Simulation summary

Q: What does GGA-PBEsol give for orthorhombic AgSnCrSe3 (Cmcm)?
A: The near-Fermi-level density of states (DOS, window half-width ≈ 0.4 eV) is 0.292 states/eV per atom, the spin polarization near E_F is 70.45 % and the maximum atom-resolved spin moment is 2.897 Bohr magnetons.